Calculated properties

Task: estimate the DFT (r2SCAN) result for trigonal AlCu$_{8}$Si$_{2}$ (No. 164).
Answer: magnetic moment per atom 0.00 Bohr magnetons per atom

Task: estimate the r2SCAN+rVV10 result for tetragonal CuGa$_{2}$LiTe$_{4}$ (No. 82).
Answer: magnetic moment per atom 0.00 Bohr magnetons per atom

Q: What does DFT (r2SCAN) give for YScIr3Al (R3m)?
A: The magnetic moment per atom is 0.00 Bohr magnetons per atom.

Task: estimate the DFT (r2SCAN) result for pectolite (Ca$_{2}$HNaO$_{9}$Si$_{3}$).
Answer: magnetic moment per atom 0.00 Bohr magnetons per atom

Q: What does DFT (r2SCAN) give for hexagonal Mg$_{2}$Pd$_{3}$Zr$_{3}$ (No. 193)?
A: The magnetic moment per atom is 0.00 Bohr magnetons per atom.

Q: What does DFT (r2SCAN) give for rhombohedral Au$_{6}$Pd (No. 166)?
A: The magnetic moment per atom is 0.00 Bohr magnetons per atom.

Q: What does r2SCAN0 give for monoclinic Ba$_{24}$O$_{36}$Sr$_{11}$Zn (No. 6)?
A: The magnetic moment per atom is 0.00 Bohr magnetons per atom.

Q: What does DFT (r2SCAN) give for tetragonal Pd$_{6}$SbSnTe (No. 107)?
A: The magnetic moment per atom is 0.00 Bohr magnetons per atom.

Task: estimate the r2SCAN+rVV10 result for LiHoSe2 (R-3m) (remark: 4f moments left out).
Answer: magnetic moment per atom 0.00 Bohr magnetons per atom

Task: estimate the DFT (r2SCAN) result for triclinic Mo$_{8}$O$_{48}$Sc$_{15}$Zr (No. 1) (remark: the magnetic order is undecided).
Answer: magnetic moment per atom 0.01 Bohr magnetons per atom

Task: estimate the DFT (r2SCAN) result for tetragonal Al$_{3}$La$_{4}$O$_{10}$ (No. 139).
Answer: magnetic moment per atom 0.00 Bohr magnetons per atom

Q: What does DFT (r2SCAN) give for orthorhombic Nb$_{2}$Pt$_{3}$ (No. 71)?
A: The magnetic moment per atom is 0.00 Bohr magnetons per atom.

Q: What does DFT (r2SCAN) give for monoclinic CsGaP (No. 12)?
A: The magnetic moment per atom is 0.00 Bohr magnetons per atom.

Q: What does r2SCAN+rVV10 give for tetragonal As$_{4}$Cd (No. 92)?
A: The magnetic moment per atom is 0.00 Bohr magnetons per atom.

Task: estimate the DFT (r2SCAN) result for orthorhombic PScZr (No. 62) (remark: the magnetic order is undecided).
Answer: magnetic moment per atom 0.05 Bohr magnetons per atom

Task: estimate the DFT (r2SCAN) result for orthorhombic GeNa$_{2}$O$_{3}$ (No. 36).
Answer: magnetic moment per atom 0.00 Bohr magnetons per atom